Computed values

When the neutral Cu vacancy in Ni-Cu-Al compound Ni2CuAl3 (Cmmm) is calculated with DFT (r2SCAN), the net magnetic moment of the vacancy supercell relative to the pristine supercell is 0.00 Bohr magnetons.

We ran hybrid DFT (HSE06) on CaGd2BeAl2Si2O12 (I41/acd) and found that its E_f is -3.14 eV atom⁻¹.

When SiAs4Te7 (P-3m1) is calculated with r²SCAN+rVV10, the mass per unit volume is 6.15 g/cm3, the energy above the lowest-energy combination of other phases is 71 meV per atom and the cohesive energy is 2.82 eV atom⁻¹.

We ran DFT (r2SCAN) on Be7Al2C2N4 (R-3c) and found that its mass per unit volume is 2.80 g/cm3, its energy above the lowest-energy combination of other phases is 98 meV per atom and its cohesive energy is 5.40 eV atom⁻¹.

We ran DFT (r2SCAN) on ZrSiO (P4/nmm) and found that its net magnetization is 0.00 Bohr magnetons per atom.

We ran DFT (PBEsol) on NaY2S3 (sodium yttrium sulfide) (P-3m1) and found that its modulus of elasticity in shear is 38 GPa and its elastic modulus is 94 GPa.

When Si16S31 (P1) is calculated with r²SCAN+rVV10, the V/N is 21.9 Å³ per atom.

When (HBr)(HI) (Pmn21) is calculated with r²SCAN+rVV10, the E_f is -0.12 eV atom⁻¹.